Calculated properties

Ti2TaGe (#123), (110) slab, thickness t = 7.0 Å by HSE12+SOC → average DOS within approximately ±0.2 eV of the Fermi level 0.492 states/eV per atom
Mg2LaSnGe, (100) film, about 9 Å thick, with In for the outermost Mg by hybrid DFT (HSE06) (remark: doubtful) → average DOS within approximately ±0.2 eV of the Fermi level 0.428 states/eV per atom
Sr2RhGa6 (#164), (10-10) slab, thickness t = 15.6 Å by DFT-PBEsol → average DOS within approximately ±0.2 eV of the Fermi level 0.454 states/eV per atom
Mg2TiAu3 (#123), (110) slab, thickness t = 8.9 Å by vdW-DF-C09 → average DOS within approximately ±0.2 eV of the Fermi level 0.648 states/eV per atom, max. atomic spin moment ms 1.038 Bohr magnetons
Ta5Mo (#123), (110) slab, thickness t = 9.2 Å by DFT (r2SCAN) → average DOS within approximately ±0.2 eV of the Fermi level 1.054 states/eV per atom
Sc3Rh2Al (#123), (110) slab, thickness t = 9.1 Å by hybrid DFT (HSE06) (remark: doubtful) → average DOS within approximately ±0.2 eV of the Fermi level 0.539 states/eV per atom
Sc4Ni5Zn (#123), (110) slab, thickness t = 4.4 Å by HSEsol (remark: doubtful) → average DOS within approximately ±0.2 eV of the Fermi level 0.540 states/eV per atom
Ta2WMn (#225), (110) slab, thickness t = 4.4 Å by DFT (r2SCAN) → average DOS within approximately ±0.2 eV of the Fermi level 1.218 states/eV per atom
HfRuSi (Pnma), (100) surface, 15.9 Å film by DFT-PBEsol → average DOS within approximately ±0.2 eV of the Fermi level 0.611 states/eV per atom
Y2Ni2Sn, (100) film, about 7 Å thick (on the ordered crystal's own axes) by DFT (r2SCAN) → average DOS within approximately ±0.2 eV of the Fermi level 0.670 states/eV per atom
WNi8 (#139) by DFT (r2SCAN) → average DOS within approximately ±0.2 eV of the Fermi level 1.169 states/eV per atom
Hf3RuCu2 (P4/mmm), (110) surface, 9.1 Å film by DFT-PBEsol → average DOS within approximately ±0.2 eV of the Fermi level 0.823 states/eV per atom